formula, space group, system, method, remark, result
orthorhombic Hf3NbC3N, No. 38, -, PET-MAD-S 1.6 (machine-learned potential), -, bulk elastic modulus 230 GPa
CaCu3O4, Cmmm, "-1.5% uniaxial strain along [010], other dimensions held", WC, -, magnetization M 0.0 μB per atom
Cs2WCl4I2, I4/mmm, -, PET-MAD-S 1.6 (machine-learned potential), -, shear modulus (VRH average) 7.11 GPa; polycrystalline Young's modulus (Hill) 17.76 GPa; elastic tensor component C11 24.56 GPa; elastic tensor component C12 6.02 GPa; elastic tensor component C13 8.21 GPa; elastic tensor component C33 14.41 GPa
RhNi6Ag, P4/mmm, on the lattice of RhNi6Cu, optPBE-vdW, -, mean density of states in a window of roughly ±0.2 eV centred on E_F 1.425 states/eV per atom; DOS spin polarization near E_F -44.14 %; maximum site-projected spin moment 0.688 Bohr magnetons
monoclinic MnNbSe3, No. 11, -, r2SCAN+rVV10, doubtful: this method may have relaxed the cell to another structure than the given one, cell volume per atom 21 A^3/atom
rhombohedral Zr4CrN5, No. 166, uniaxial strain ε = +2.4% along [0001], r2SCAN, -, magnetization M 0.2 μB per atom
trigonal Nb3CrAl2B2, No. 156, -, HISS, -, cell volume per atom 14 A^3/atom
tetragonal TiCo5As, No. 123, -, PBEsol, -, cell volume per atom 12 A^3/atom